Simulation summary

- V4Al [I4/m]: DFT-r2SCAN formation energy -0.2 eV atom⁻¹
- NaBe4As3 [R-3m]: DFT-PBE formation energy -0.2 eV atom⁻¹
- BaTaSbO6 [P-6c2]: DFT-r2SCAN formation energy -2.6 eV atom⁻¹
- Rb3CuC4 [I4/mmm]: DFT-r2SCAN formation energy 0.3 eV atom⁻¹
- Cs3Ag2CrTe3 [P4/nmm]: DFT-r2SCAN formation energy -0.7 eV atom⁻¹
- RbMnMoF6 [F-43m]: DFT-PBE formation energy -2.4 eV atom⁻¹
- chlorocyanogen [Pmmn]: PBE+D3 formation energy 0.3 eV atom⁻¹
- CaPt4Ge2 [I4/mcm], spin polarisation off: DFT-r2SCAN formation energy -0.6 eV atom⁻¹